Calculated properties

formula, system, method, remark, "log₁₀(k_0/s⁻¹) at 25 °C, with the zero-point term absorbed into the prefactor k_0", log10 of the first-order rate constant in s⁻¹ at 400 °C for a molecule adjacent to the bond, "log10 of the reaction rate per bond in s⁻¹ at 400 °C, in equilibrium with the gas at 1 bar", "log₁₀(k_0/s⁻¹) at 400 °C, with the zero-point term absorbed into the prefactor k_0", log10 of the first-order rate constant in s⁻¹ at 900 °C for a molecule adjacent to the bond, "log10 of the reaction rate per bond in s⁻¹ at 900 °C, in equilibrium with the gas at 1 bar"
Si36N22C28H54 model of a-SiCN:H at 39 at% H, "reaction Si-CH3 + H2O → Si-OH + CH4 of one molecule with one Si-CH3 bond, one typical scissile bond (1.87 Å), attack at Si bearing 1 H and 3 C, leaving-group C attached to 3 H and 1 Si at 105°, 113° and 114° to the scissile bond", transition-state theory on r2SCAN+rVV10, not checked against measurements; the glass is a bond-switching model; no tunnelling or back reaction, 13.5, -5.8, -9.3, 12.2, 1.5, -3.0
porous organosilica glass (SiCOH) with Me/Si = 2/3 (simulation cell: Si27C18O45H54), "reaction Si-O + H2O → Si-OH + H-O of one molecule with one Si-O bond, scission of a representative 1.63 Å bond, with 3 O and 1 C around the attacked silicon and 2 Si subtending 134° at the leaving oxygen", transition-state theory on r2SCAN+rVV10, not checked against measurements; the glass is a bond-switching model; no tunnelling or back reaction, 12.5, -0.8, -4.6, 11.7, 4.3, -0.3
"amorphous Si40C44H60 (SiC:H, [H] = 42 at.%)", "reaction Si-CH3 + HF → Si-F + CH4 of one molecule with one Si-CH3 bond, one representative site: d(Si–C) = 1.86 Å, attacked Si neighbors 4 C, leaving C neighbors 3 H + 1 Si, ∠Si–C–X = 107°, 113°, 114° from this bond", transition-state theory on r2SCAN+rVV10, not checked against measurements; the glass is a bond-switching model; other bonds change too; no tunnelling or back reaction, 12.8, -0.1, -6.7, 12.7, 5.3, -1.4
"amorphous silicon nitride with 20 at.% incorporated H (SiN:H, simulated as Si44N62H26)", "reaction Si-N + H2 → Si-H + H-N of one molecule with one Si-N bond, attack at the Si of one SiN4 unit, 1.71 Å bond taken as typical, leaving N shared by 3 Si at 117° and 126° to this bond", transition-state theory on r2SCAN+rVV10, not checked against measurements; the glass is a bond-switching model; the attacked bond doesn't fully break; no tunnelling or back reaction, 11.9, -7.0, -14.0, 12.0, 1.0, -5.3